DFT results

- Ag12Sn2BiAs [I4/mmm]: MACE-MPA-0 (machine-learned potential) softest optical mode frequency at q = 0 (negative if unstable) 47.73 cm-1
- Sn3GeSe4 [R3m]: PET-MAD-S 1.6 (machine-learned potential) formation energy per atom -0.36 eV atom⁻¹